DFT results

We ran AM05 on Nb substituting for W in WReO6 [P4/mmm] (1 in 4) and found that its density of states within about 0.4 eV of the Fermi level is 0.144 states/eV per atom.
We ran DFT-LDA on the (10-10) surface of ZrMo2N3 [P6322] (4.3 Å film) and found that its density of states within about 0.2 eV of the Fermi level is 0.656 states/eV per atom.
When Zn$_{\mathrm{i}}^{0}$ in ordered ZnS$_{0.2}$Se$_{0.8}$ [Cm, #8] (30 atoms per supercell) is calculated with DFT (PBE), the largest shift of a host atom is 0.163 Å.
When NbMoPd$_2$Si$_2$ [Pmn2$_1$, #31] is calculated with PET-OMat-S (machine-learned potential) (remark: without LO-TO splitting), the top optical phonon is 388 cm-1.
When W2NbVO8 [Cmm2] is calculated with AM05, the density of states within about 0.4 eV of the Fermi level is 0.411 states/eV per atom and the largest spin moment on one atom is 0.001 μB.
We ran HSE06 hybrid DFT on a sheet of GeSSe [P3m1, #156] (2-layer) (remark: doubtful: the step to a band edge, which was taken from another method's bands, may not hold here) and found that its electron affinity is 5.4 eV.
We ran HSE06@PBE on the SnPtSe$_4$(110) surface [Imma, #74] (slab thickness = 10.9 Å) and found that its ionization energy is 6.0 eV.
We ran WC on the (110) surface of zinc-blende BeS [F-43m] (5.2 Å film) and found that its calculated smallest direct gap is 4.203 eV.